Computed values

(2×2)-O/Ru(0001), 0.25 ML in hcp hollow sites, band of the symmetric N-C stretch of CH3 bonded to N (one mode per cell) at the reacting site after the step SiMe3(NMe2) → SiMe3* + NMe2*, computational cell 1.0 nm² in area / rev-vdW-DF2 (remark: such values missed their lab check in r2SCAN+rVV10; the product may have lower forms) / harmonic vibrational frequency: 897 cm^-1
the reaction Hf(CH3NCH2)* → Hf* + CH3NCH2* on Si-terminated HfSi(210) (axes b < c < a) / r2SCAN+rVV10//rev-vdW-DF2 (remark: the same calculation in rev-vdW-DF2 missed its lab check; the saddle has no imaginary mode on a rigid slab) / forward barrier E_a,fwd, referenced to the adsorbed reactant: 1.51 eV
sapphire (alumina), F–Cl defect pair (F_O–Cl_O), charge -1, spin 1/2, about C1 symmetry, nucleus: Al with 1 F at 1.80 Å, 2 O at 1.87 to 1.94 Å and 1 Cl at 2.43 Å, part of the defect and with the most spin / HSE06 hybrid DFT (remark: this charge is never the stable one; the isotropic part lacks core polarization) / ²⁷Al Fermi contact coupling A_iso: 4.98 MHz / ²⁷Al anisotropic hyperfine constant b (A∥ = a + 2b): 45.2 MHz
LaCl3(10-10), reaction La(dmae)3* → La vacancy + La(dmae)3(g) (dmae = 2-dimethylaminoethoxide) at a top La atom (originally bonded to 8 Cl), periodic surface cell, 1.96 nm² in area / r2SCAN+rVV10 (remark: not checked against measurements) / E_des(etch product): 5.13 eV
AlN (aluminum nitride), Y dopant on an Al site, charge +1, spin 1/2, about Cs symmetry, nucleus: N with 4 Al at 1.85 to 1.91 Å, 2.78 Å from the atom with the most spin, mean of 2 alike / HSE06 hybrid DFT / integrated p spin density inside the atomic PAW sphere: 0.051 electrons
MoP (molybdenum phosphide) [#187], suspended (10-10)-oriented film, 0.84 nm in thickness,, asymmetric slab of 6 atomic layers, ordered O adlayer (9.7 atoms/nm²) on the P-terminated top surface / RPBE on rescaled r2SCAN geometries / electronic density of states D(E_F) per atom of the conducting material: 0.488 states/(eV atom)
the reaction IrCp(CO)2* + O* → IrCp(CO)* + CO2* on Ir(211) precovered with 7.7 O per nm², 1.82 nm² cell / r2SCAN+rVV10//rev-vdW-DF2 (remark: the same calculation in rev-vdW-DF2 missed its lab check on clean surfaces' barriers; an adsorbed state may be short-lived; the barrier may be too low, as DFT didn't follow the whole path; DFT didn't follow the whole path) / E_TS − E_IS, with the reactants adsorbed separately as the initial state: 1.90 eV
epitaxial Al0.25Ga0.75N constrained to the in-plane lattice of its GaN(0001) substrate, N vacancy (charge 0; spin moment 1 μB; 1.6 Å into the GaN from the interface at the Ga face (0001) of GaN; nearest its centre are Ga at 1.9 Å, Ga at 1.9 Å and Ga at 1.9 Å) in a stack / PBEsol on HSE06 geometries (remark: atoms' shifts narrowly missed their lab check; one small model of the interface; the alloy is an ordered stand-in) / defect-induced ΔE_B(Ga 2p) (initial state, averaged over 3 atoms 1.9 Å from the defect center, lower of 2 distinct values there): 0.34 eV / defect-induced Ga 2p BE shift without final-state effects (one atom 1.9 Å from the defect center, higher signed value of the 2 site types there): 0.38 eV / defect-induced initial-state N 1s binding-energy shift averaged over 5 atoms 3.1 Å from the defect center: 0.14 eV / defect-induced initial-state N 1s binding-energy shift averaged over 6 atoms 3.2 Å from the defect center: 0.01 eV / defect-induced initial-state Ga 2p core-level shift for one atom 3.2 Å from the defect center: -0.01 eV / defect-induced initial-state N 1s core-level shift for one atom 3.3 Å from the defect center: -0.04 eV
unsupported (111) nanosheet comprising 6 cationic layers of m-HfO2 (P21/c), bare, 1 Si replacing Hf per 49 Å² cell, dopants in the middle layers of the film / r2SCAN on r2SCAN+rVV10 geometries (remark: not checked against measurements) / energy to dissolve Si, consuming low cristobalite and producing monoclinic HfO2: 2.308 eV per Si / magnitude of the dopant-induced change in the vacuum potential step across the slab: 0.29 eV
substitutional N on an O site near the amorphous HfO2/amorphous InGa3Zn2O8 interface, at a depth of 1.1 Å in amorphous HfO2 from interface 1, 3-fold coordinated by Hf / HSE06 hybrid DFT (remark: one site in one model; this method missed its lab check) / isotropic part of the 14N hyperfine tensor at the atom with the largest spin, charge state +2: 28.9 MHz
aqueous oxidation of the Si-H bond of Si(CH3)3-H (a cluster model of hydrogen-rich SiC or SiCO) by HO2⁻, stepwise oxidation mechanism, 3 additional explicit waters, etchant concentration 1 mol/L / DLPNO-CCSD(T)/CBS//B3LYP-D4 plus ωB97M-V/SMD solvation (remark: this method missed its lab check) / Gibbs free energy of the product complex relative to the separated reactants at 25 °C: -437.7 kJ/mol
α-cristobalite SiO2(101) surface with 4.9 single silanol groups per nm², band of the Si-O stretch of OH bonded to Si (one mode per cell) at the reacting site after the step O-H* + Hf(NEt2)4 → O-Hf(NEt2)3* + HNEt2, computational cell 1.6 nm² in area / DFT (PBEsol) (remark: such values missed their lab check in r2SCAN+rVV10; the product may have lower forms) / harmonic vibrational frequency: 970 cm^-1
amorphous InGaZnO4 surface with OH at an areal density of 6.9 nm⁻², surface O atom (bonded to Ga and Zn, and to Sn of the adsorbate; 0.8 Å below the adsorbate-free surface's top heavy atom) beside the adsorbed product of the step O-SnBr3* + H2O → O-SnBr2(OH)* + HBr (earlier: SnBr4 binds at O-H and loses Br as HBr), at a coverage of 0.86/nm² / HSE06 ΔSCF on r2SCAN+rVV10 geometries (remark: its lab check passed, but had no case like this; one small patch, and a learned potential made the glass; the surface is metastable, as it has a lower form; the product may have lower forms) / BE(O 1s) relative to E_vac of the surface prior to adsorption (single-line experimental calibration): 535.33 eV / ΔE_B(O 1s) relative to the substrate line: 0.79 eV
reaction Al(CH3CH(CH2)CH3)3* → Al(CH3CH(CH2)CH3)2* + CH3CH(CH2)CH3* on Al/Sc-terminated Al3Sc(111) precovered with 2.5 (Cp) per nm², slab area 2.03 × 10⁻¹⁴ cm² per cell / r2SCAN+rVV10//rev-vdW-DF2 (remark: the same calculation in rev-vdW-DF2 missed its lab check on clean surfaces' barriers; the surface itself rearranges; it binds differently on the clean surface) / transition-state energy relative to that on the clean surface, both referenced to the gas phase: 1.11 eV
β-silicon nitride [#176], H–Mg defect pair (H_i–Mg_Si), most stable geometry for each charge state / HSE06 hybrid DFT (remark: the supercell may bias an open shell's anisotropy; not checked against measurements) / thermodynamic transition level ε(0/-1) relative to the valence band maximum at a hydrostatic volumetric strain of -1.5%: 0.703 eV / thermodynamic transition level ε(0/-1) relative to the valence band maximum at a hydrostatic volumetric strain of +1.5%: 0.701 eV / ε(0/-1) − E_VBM at -2% biaxial (001) strain: 0.555 eV / ε(0/-1) − E_VBM at +2% biaxial (001) strain: 0.843 eV / (0/-1) charge transition level above the VBM at -1% strain under uniaxial stress along [100], most favorable defect orientation: 0.678 eV / (0/-1) charge transition level above the VBM at +1% strain under uniaxial stress along [100], most favorable defect orientation: 0.759 eV
amorphous In-Ga-Zn oxide (In:Ga:Zn = 3:1:1), O atom (bonded to 1 In, 1 Ga and 1 Zn; 2.64 Å from the defect) at an O vacancy (charge 0; the missing O was bonded to 1 In and 2 Ga; nearest metals In at 1.5 Å, Ga at 1.6 Å, Ga at 2.4 Å, Zn at 2.7 Å and In at 3.4 Å) / r2SCAN meta-GGA (remark: such values missed their lab check; a learned potential made the glass; the sign means little, as η is near 1) / nuclear quadrupole coupling constant C_Q of ¹⁷O: -3.66 MHz / quadrupole asymmetry parameter η: 0.96
Si3N4 on the polar faces of GaN, N atom (bonded to 2 Si at 1.73 to 1.77 Å and 1 Ga at 1.92 Å; 2.5 Å from the defect's centre; 1.2 Å into the amorphous Si3N4 from the interface at the Ga face (0001) of GaN) at an N vacancy (charge -1; 3.4 Å into the amorphous Si3N4 from the interface at the Ga face (0001) of GaN) in a stack / PBEsol ΔSCF on HSE06 geometries (remark: atoms' shifts narrowly missed their lab check; one small model of the interface) / N 1s binding energy shift with respect to the same atom without the defect: -0.33 eV / initial-state component of the N 1s CLS vs. the same atom in the defect-free cell: -0.11 eV / final-state component of the N 1s CLS vs. the same atom in the defect-free cell: -0.22 eV
Ge on Si's site near the interface of pseudomorphic Si0.5Ge0.5 on Si(001), 0.7 Å from interface 1 into the Si, bonds to 1 Ge and 3 Si / HSE06 hybrid DFT (remark: one site in one model) / integrated spin density in charge state 0: 0.00 μB / nearest-neighbor distance of the Ge atom, to Si, charge state 0: 2.381 Å / IAO charge of the Ge atom, charge state 0: -0.07 e
Si (silicon), Se–In defect pair (Se_Si–In_Si), charge 0, spin 1/2, about C3v symmetry, nucleus: Si with 4 Si at 2.35 to 2.36 Å, 5.82 Å from the atom with the most spin, mean of 6 alike / PBEsol on HSE06 geometries (remark: probably depends on the cell's size) / site spin magnetisation (Voronoi-cell integration): 0.008 electrons
m-zirconia, N interstitial, net spin moment: 0 μB for charge -1, 1 μB for charge -2 / r2SCAN meta-GGA (remark: one charge is never the lowest (negative U)) / ΔQ (-1/-2): 7.44 amu^½ Å / largest atomic displacement between the -1 and -2 charge states: 1.23 Å
surface reaction RhCl(CO)2(ads) → Rh(CO)2(ads) + Cl(ads) on Al/Rh-terminated RhAl(110) with 15.8 Rh adatoms per nm², slab area 1.01 × 10⁻¹⁴ cm² per cell / RPBE//rev-vdW-DF2 / energy of the activated complex relative to the reactant in the gas phase: -2.20 eV
amorphous In-Ga oxide (In:Ga = 1:1), O atom (neighbours Ga at 1.82 Å (which has 4 O), Ga at 2.05 Å (5 O), In at 2.19 Å (5 O); 2.48 Å from the defect) at an O vacancy with one H 3.3 Å away (charge -1; as H on metal; the missing O was bonded to 1 In and 2 Ga; the metals nearest to the vacant site are In at 1.5 Å, Ga at 1.7 Å, Ga at 2.7 Å, Ga at 3.5 Å and In at 3.7 Å) / HSE06 ΔSCF on r2SCAN geometries (remark: not checked against measurements; a learned potential made the glass; metals trap two of the electrons, and in HSE06 such forms are almost never as stable as charge +1; without the cell's charged background, about 0.2 eV higher per unit of positive charge) / O 1s core-level binding energy shift relative to the O average in the defect-free film: -0.63 eV
monoclinic HfO2 [P21/c], W on Hf's site next to a vacancy of O, on the O site with 4 Hf neighbours at a mean 2.20 Å, net spin 2 μB at charge +2 and 1 μB at charge +1, in a metastable form at charge +2 / DD-r2SCAN / (+2/+1) thermodynamic transition level above the valence band edge: 3.59 eV / (+2/+1) thermodynamic transition level below the conduction band edge: 2.99 eV
CuAl2 (copper dialuminide) [#140], C16 structure, (011)[11-1] shear, all other stress components relaxed / r2SCAN meta-GGA / elastic strain energy per atom at a shear strain of 14%: 36.1 meV atom⁻¹ / elastic strain energy per atom at a shear strain of 17.5%: 57.8 meV atom⁻¹ / elastic strain energy per atom at a shear strain of 21%: 82.5 meV atom⁻¹ / elastic strain energy per atom at a shear strain of 22.6%: 94.4 meV atom⁻¹ / elastic strain energy per atom at a shear strain of 24.5%: 108.3 meV atom⁻¹ / elastic strain energy per atom at a shear strain of 28%: 131.7 meV atom⁻¹